{"compound": "amorphous indium gallium zinc oxide with an atomic ratio of In:Ga:Zn = 1:1:2", "system": "O atom (bonded to 2 In and 2 Zn at 1.98 to 2.21 Å), defect-free, quenched sample 3", "method": "r²SCAN with semicore states", "remark": "such values missed their lab check; a learned potential made the glass", "NQCC C_Q for ¹⁷O [MHz]": 2.30}
{"compound": "transition state for the gas-phase protolysis reaction Al(CH3)3 + HI → Al(CH3)2I + CH4", "system": "singlet path", "method": "ωB97X-D3(BJ)", "interatomic distance R(Al-C) of the cleaving bond [Å]": 2.03, "bond order (Mayer) of the Al–C bond undergoing cleavage": 0.85, "interatomic distance R(H-I) of the cleaving bond [Å]": 1.73, "bond order (Mayer) of the H–I bond undergoing cleavage": 0.69, "r_Al–I (forming bond) [Å]": 2.88, "BO_Mayer(Al–I) of the forming bond": 0.36}
{"compound": "gaseous Pt(CO)3", "system": "name: tricarbonylplatinum", "method": "ωB97M-V//ωB97X-D3(BJ)", "C 2p weight in the excess-electron MO of the relaxed anion [%]": 64, "O 2p weight in the excess-electron MO of the relaxed anion [%]": 23, "share of the attached electron's orbital in the relaxed anion not accounted for by the isolated atoms' occupied shells [%]": 13, "√⟨r²⟩ of the excess-electron orbital at the anion's equilibrium structure [Å]": 2.4}
{"compound": "MgO", "space_group": "Fm-3m", "system": "P on O's site, net spin 1 μB at charge 0 and 0 μB at charge -1", "method": "r²SCAN + one-dimensional multiphonon theory with HSE06 coupling", "remark": "the carrier changes its orbital on the way; from an extrapolated curve; other routes probably dominate; such values missed their lab check badly, and real capture can be far faster", "direct MPE hole capture cross section at 300 K (initial charge -1) [cm²]": 1.9e-18}